Within r2SCAN, As1 H2 Rb1 (Pmmn, orthorhombic) is found to have a mean Bader charge (Rb) of 0.81 e, a mean Bader charge (As) of -0.16 e and a mean Bader charge (H) of -0.32 e.

Within r2SCAN, Sr14Nb6O29 (strontium niobium oxide) (P1, triclinic) is found to have a mean Bader charge (Sr) of 1.61 e, a mean Bader charge (Nb) of 2.75 e and a mean Bader charge (O) of -1.35 e.

WC-type VN (P-6m2) was studied in r2SCAN, where its mean Bader charge (V) equals 1.49 e and its mean Bader charge (N) equals -1.49 e.

As2 In1 O7 Tl1 (P-1, triclinic) was studied in r2SCAN, where its mean Bader charge (Tl) equals 0.85 e, its mean Bader charge (In) equals 2.10 e, its mean Bader charge (As) equals 2.83 e and its mean Bader charge (O) equals -1.23 e.